First-principles data

Sc$_{15}$IrMo$_8$O$_{48}$ (space group Fmm2, orthorhombic)
functional: r²SCAN
ρ: 4.76 g/cm^3
energy above the lowest-energy combination of other phases: 55 meV/atom
atomisation energy per atom: 6.41 eV/atom

Nb$_4$Au (space group I4/m, tetragonal)
functional: r²SCAN
ρ: 10.54 g/cm^3
atomisation energy per atom: 5.88 eV/atom
DOS at E$_F$: 0.905 per eV per atom

Fe$_3$Ni$_6$Ga (space group P2$_1$/m, monoclinic)
functional: r²SCAN
ρ: 8.74 g/cm^3
energy above the lowest-energy combination of other phases: 27 meV/atom
atomisation energy per atom: 4.63 eV/atom
DOS at E$_F$: 0.59 per eV per atom

Lu$_2$MgS$_4$ thiospinel
functional: r²SCAN
ρ: 5.08 g/cm^3
energy above the lowest-energy combination of other phases: -13 meV/atom
atomisation energy per atom: 5.32 eV/atom

CaH$_2$P$_2$O$_7$ (calcium acid pyrophosphate) (space group C2/c, monoclinic)
functional: r²SCAN
ρ: 2.50 g/cm^3
energy above the lowest-energy combination of other phases: -8 meV/atom
atomisation energy per atom: 5.11 eV/atom

Sr$_7$Ti$_6$Ir$_2$VO$_{24}$ (space group P1, triclinic)
functional: HSE06
ρ: 6.03 g/cm^3
energy above the lowest-energy combination of other phases: 93 meV/atom

TiMnIr$_2$ (space group P4/mmm, tetragonal)
functional: r²SCAN
ρ: 14.15 g/cm^3
energy above the lowest-energy combination of other phases: -57 meV/atom
atomisation energy per atom: 6.30 eV/atom
DOS at E$_F$: 0.31 per eV per atom

LaFeGe$_3$ (space group I4mm, tetragonal)
functional: r²SCAN
ρ: 7.13 g/cm^3
energy above the lowest-energy combination of other phases: 32 meV/atom
atomisation energy per atom: 4.49 eV/atom
DOS at E$_F$: 0.32 per eV per atom

NaBa3O (space group P63/mmc)
functional: r²SCAN
ρ: 3.58 g/cm^3
energy above the lowest-energy combination of other phases: 92 meV/atom
atomisation energy per atom: 3.06 eV/atom
DOS at E$_F$: 0.89 per eV per atom

CsMnAs (space group P4/nmm, tetragonal)
functional: r2SCAN+rVV10
ρ: 5.16 g/cm^3
energy above the lowest-energy combination of other phases: -134 meV/atom
atomisation energy per atom: 3.11 eV/atom

La$_{16}$OsPd$_{15}$Sb$_{32}$ (space group I$\bar{4}$2m, tetragonal)
functional: r2SCAN+rVV10
ρ: 8.02 g/cm^3
energy above the lowest-energy combination of other phases: 24 meV/atom
atomisation energy per atom: 4.59 eV/atom
DOS at E$_F$: 0.57 per eV per atom

La3U2O10 (space group Cm)
functional: r2SCAN+U
ρ: 8.22 g/cm^3
energy above the lowest-energy combination of other phases: 19 meV/atom

BiInTa$_2$O$_8$ (space group P$\bar{1}$, triclinic)
functional: r²SCAN
ρ: 8.83 g/cm^3
energy above the lowest-energy combination of other phases: 29 meV/atom
atomisation energy per atom: 6.11 eV/atom

Pb$_3$GeSe$_4$ (space group Pm$\bar{3}$m, cubic)
functional: r2SCAN+rVV10
ρ: 7.64 g/cm^3
energy above the lowest-energy combination of other phases: 76 meV/atom
atomisation energy per atom: 3.51 eV/atom

SrZn$_2$O$_3$ (space group Pmn2$_1$, orthorhombic)
functional: r²SCAN
ρ: 5.35 g/cm^3
energy above the lowest-energy combination of other phases: 77 meV/atom
atomisation energy per atom: 4.23 eV/atom

SiNF (space group Pmn21)
functional: r2SCAN+rVV10
ρ: 3.02 g/cm^3
energy above the lowest-energy combination of other phases: 13 meV/atom
atomisation energy per atom: 5.69 eV/atom